DFT results

According to r²SCAN+rVV10, Ba2Zr3S8 (space group C2/m, #12) has a mh* (∥ b) of 1.2 m_e, an effective hole mass along a direction tilted 2° from the c axis of 1.4 m_e and a hole effective mass at 2 degrees from the direction perpendicular to the bc plane of 11 m_e.
According to DFT-r2SCAN, Hf2CuAl (space group Amm2) has a distance between the nearest copper and aluminum atoms of 2.50 Å, a distance between the nearest hafnium and copper atoms of 2.81 Å and a distance between the nearest hafnium and aluminum atoms of 2.83 Å.
According to DFT-r2SCAN, GaSb2O6 (space group P42/mnm, #136) has an absolute value of eQV_zz/h at the antimony nucleus of 58.4 MHz and a highest Sb NQR frequency of 15.4 MHz.
At the r²SCAN+rVV10 level, Cs2Nb3O5Cl7 (space group C2/c, #15) shows a convex hull distance ΔE_hull of 0.0 meV atom⁻¹, an atomisation energy per atom of 5.06 eV per atom and a theoretical density of 3.64 g/cm3.
At the DFT-r2SCAN level, Hf2InB2 (space group Cmmm, #65) shows a main component Vzz of the EFG tensor at Hf of 14.2 ×10²¹ V/m², an electric field gradient asymmetry η at the hafnium nucleus of 0.57, an absolute value of eQV_zz/h at the hafnium nucleus of 1155 MHz, a highest Hf NQR frequency of 239 MHz, a main component Vzz of the EFG tensor at In of -4.59 ×10²¹ V/m² and an electric field gradient asymmetry η at the indium nucleus of 0.52.
At the r²SCAN+rVV10 shifted to the HSE06 gap level, Tc(SO4)2 (space group C2/c, #15) shows a long-wavelength index of refraction of 1.81, an electronic contribution to the dielectric constant of 3.28, a real part of the complex refractive index at 589 nm of 1.86, a double refraction at long wavelengths of 0.249, a birefringence (λ = 589 nm) of 0.295 and an Abbe number (νd) of 23.
According to DFT-r2SCAN, Ti4MnPd (space group P4/mmm) has a distance between the nearest titanium and manganese atoms of 2.66 Å and a distance between the nearest titanium and palladium atoms of 2.74 Å.
According to DFT-r2SCAN, NiHf2N2 (space group I4/mmm, #139) has a N(EF) of 0.33 per eV per atom.